Calculated properties

| Compound | Symmetry | Theory | Plasma frequency [eV] | Rms Fermi velocity [×10⁵ m/s] | Resistivity times mean free path [×10⁻¹⁶ Ω m²] | Lowest plasma frequency [eV] | Highest plasma frequency [eV] | Resistivity times mean free path along best axis [×10⁻¹⁶ Ω m²] |
|---|---|---|---|---|---|---|---|---|
| hexagonal In₂La₆Sb | P6̄2m, no. 189 | r2SCAN | 1.65 | 2.11 | 41.1 | 1.14 | 2.36 | 20.6 |
| YSc5Mg6 | Immm | r2SCAN | 3.67 | 3.17 | 13.1 | 3.60 | 3.72 | 12.7 |